Simulation summary

1. O vacancy in the vicinity of the a-Al$_{2}$O$_{3}$/a-ZrO$_{2}$ interface, within non-crystalline Al$_{2}$O$_{3}$, 0.1 Å from interface no. 1: HSE06 (remark: one site in one model; shallow levels aren't counted; the defect moves or rebonds away from this site; a lower structure may be missing) stable defect charge at E$_{F}$ − E$_{V}$ = 0, with E$_{V}$ that of a-ZrO$_{2}$ 2 e, stable charge state with the Fermi level at the conduction band minimum of a-ZrO$_{2}$ -1 e